Simulation summary

* B+Lu co-substituted rocksalt AlN (cation-site fractions: 8.33% B, 8.33% Lu), zero stress, one Al₄₀B₄Lu₄N₄₈ special quasirandom structure (SQS): LDA (remark: the same calculation in r2SCAN+rVV10 missed its lab check) energy relative to the wurtzite phase 239.9 meV per formula unit
* TiO₂ in the rutile structure with Ga on 2 of the Ti sites and Li on 2 of the interstitial sites in 8 formula units, lowest-energy ordering found, stress-free lattice, symmetry C2, ideal rutile axes chosen so that a ≤ b, single domain, mechanically clamped response at 0 K: r²SCAN+rVV10 with PBEsol's Born charges and ε∞ (remark: this method missed its lab check; functionals give different forms of the rutile cell; undoped rutile TiO2 comes out much too soft) permittivity between fields of ±1 MV/cm (along c) 51.3, polarization induced by 1 MV/cm (along c, in the stiffer sense) 4.40 μC/cm², energy density stored at 1 MV/cm (along c, in the stiffer sense) 2.18 J/cm³, polarization induced by 1 MV/cm (along c, in the softer sense) 4.50 μC/cm², energy density stored at 1 MV/cm (along c, in the softer sense) 2.27 J/cm³
* a regular Si-Si bond near the interface of SiO2 on Si(001) (model 3), 1.6 Å into the Si from interface 1, total charge 0, reaction: Si-Si + H2 → Si-H + H-Si: r²SCAN (remark: one path at one site in one model; not checked against measurements) reverse barrier 1.61 eV
* amorphous Al₂O₃ surface with an OH density of 7.2 nm⁻², reaction Mo(CO)6 → Mo(CO)5* + CO at a full inhibitor layer of butylamine (bound by BuNH2 + OH* → C4H10N* + H2O; 3.6 per nm²), less one molecule per cell,, at a gas pressure of 10 Pa, in a 1.11 nm² simulation cell: transition-state theory on optB88-vdW//r²SCAN+rVV10 (remark: not checked against measurements; an unconfirmed saddle; one patch of a glass that a learned potential made; the separated products may be too high; the slab has a lower form; with estimated vibrations) log10 of the net rate per site in s⁻¹, ignoring competing reactions (150 °C) -5.1, log10 of the net rate per site in s⁻¹, ignoring competing reactions (250 °C) -3.8, log10 of the net rate per site in s⁻¹, ignoring competing reactions (350 °C) -3.0